## monoclinic Mg3O4Zn [Cm]
r2SCAN+rVV10 results
d_h: 5.0 pC/N
highest piezoelectric charge constant in shear: 30.9 pC/N
k²_max (thickness-shear mode): 34.0 %